DFT results

## Al2PSb (R3m), (11-20) surface, 6.2 Å film
HSE06 hybrid DFT results
electron affinity: 5.0 eV

## beta-silicon nitride (0001) (No. 176), d_slab = 4.4 Å
AM05 results
electron affinity: 4.5 eV
experiment: Si3N4 (amorphous): electron affinity = 2 eV

## InBP2 (R3m), (11-20) surface, 3.6 Å film
DFT (PBEsol) results
electron affinity: 4.2 eV

## rhombohedral aluminum carbide (11-20), d_slab = 6.7 Å
PBE+D3(BJ) results
electron affinity: 3.2 eV

## BiSbTe3 (P2/m), sheet, 1 layer
HSE06@PBE results
electron affinity: 4.0 eV

## GeSe (germanium selenide), 2D sheet
r2SCAN meta-GGA results
electron affinity: 3.3 eV

## GeSiO4 (P-421m), (001) surface, 11.2 Å film
HSE06@PBE results
electron affinity: 4.9 eV

## NaNCO (11-20) (No. 160), d_slab = 6.9 Å
HSE06@PBE results
electron affinity: 1.3 eV

## MgCdSe2 (11-20) (No. 160), d_slab = 10.8 Å
DFT (PBE) results
electron affinity: 4.1 eV

## In2AlP2As (010) (No. 8), d_slab = 6.2 Å
PBE0@PBE results
electron affinity: 4.1 eV

## GeSi2N4 (001) (No. 11), d_slab = 13.6 Å
DFT (PBEsol) results
electron affinity: 4.2 eV

## Hg2MgSeTe2 (100) (No. 119), d_slab = 9.2 Å
DFT (PBE) results
electron affinity: 4.4 eV

## PtS2 (platinum disulfide) (No. 164), 2D sheet, thickness 1 layer
r2SCAN+rVV10 results
electron affinity: 4.6 eV

## BiAlO3 (C2/m), (001) surface, 13.5 Å film
DFT (PBE) results
electron affinity: 3.4 eV

## PtTe2 (platinum ditelluride) (No. 164), (10-10)-oriented surface, d_slab = 3.5 Å
DFT (PBE) results
electron affinity: 4.4 eV

## MgHgZn2O4 (P3m1), (11-20) surface, 5.0 Å film
r2SCAN meta-GGA results
electron affinity: 4.3 eV

## GaAs, (110) film, about 10 Å thick, with P for the outermost As
DFT (PBE) results
electron affinity: 4.2 eV

## MgZnO2 (11-20) (No. 156), d_slab = 4.9 Å
PBE+D3 results
electron affinity: 3.4 eV

## Pb3S2Se (P-3m1), (11-20) surface, 8.4 Å film
LAK results
electron affinity: 3.1 eV

## w-BN (P63mc), (10-10) surface, 8.8 Å film
HSE06@PBE results
electron affinity: 2.0 eV
experiment: BN (cubic, F-43m): electron affinity = -0.3 eV

## HAlSO, sheet
DFT (PBEsol) results
electron affinity: 2.3 eV

## MoSSe (No. 186), 2D sheet, 3 monolayers
PBE+D3(BJ) results
remark: doubtful
electron affinity: 3.6 eV

## Sc3InN4 (P4/mmm), (110) surface, 4.6 Å film
HSE06+D3(BJ)-ATM results
electron affinity: 2.4 eV

## CrCl3 (chromium(III) chloride), 2D sheet
WC results
electron affinity: 5.0 eV